Crystal; Case; Method; Remark; ΔΦ_B,n (> 0 when the effective work function increases) [eV]
F_O in the TiN(001)/m-HfO2(010)/TiN(001) stack; interface 1, m-HfO2 side, 4.4 Å from the electrode's surface plane, site bonded to 3 Hf, 9.4×10¹³ /cm²; r2SCAN; "one site in one model; includes another atom's leaving its site; includes a wider rearrangement of the stack; another form of the defect shifts it differently; only its sign was checked against measurements"; 0.12